DFT results

Crystal  System  Method  Remark  r_min(S–Si) measured from the solute [Å]  net atomic charge of the S solute (Bader) [e]  Magnetic moment of the S solute (Hirshfeld) [Bohr magnetons]  Voronoi cell volume of the S solute [Å^3]
S substituting for Ni at the coincidence interface of Si-terminated NiSi2(111) with Si-terminated 3C-SiC(111)  most stable site, one solute atom per 1.13 nm², matched at 9:13 surface cells, rotated by 13.9°, SiC strained by 2.9% and 2.9%  DFT (r2SCAN)  an idealized interface, with no sites tried inside the SiC  2.11  -1.43  0.00  15.8